Formula; Space group; Case; Method; Result
Hg2Cd2ZnTe5; C2; neutral Te vacancy, Te-rich; r2SCAN; formation energy 1.8 eV
monoclinic Sb2AsS2; C2/m, monoclinic; -; r2SCAN; r2SCAN high-frequency relative permittivity 14.57